α-quartz SiO2 (P3221), Ga on Si's site next to Ge on Si's site, charge -1, atom: O with 1 Ge at 1.70 Å and 1 Ga at 1.83 Å, 1.7 Å from the defect
functional: DFT (r2SCAN)
O Bader charge q (ground state): -1.27 e
change in O Bader charge relative to the perfect crystal: 0.36 e

monoclinic HfO2 (P21/c), Sn on Hf's site next to interstitial H, charge +1
functional: DFT (r2SCAN)
q<sub>Bader</sub>(O) for one atom 1.1 Å from the defect center: -1.32 e
q<sub>Bader</sub>(O) for one atom 2.0 Å from the defect center: -1.29 e
q<sub>Bader</sub>(O) for one atom 2.1 Å from the defect center: -1.34 e
q<sub>Bader</sub>(O) for one atom 2.2 Å from the defect center: -1.34 e
q<sub>Bader</sub>(O) for one atom 2.6 Å from the defect center: -1.29 e
q<sub>Bader</sub>(Hf) for one atom 2.9 Å from the defect center: 2.65 e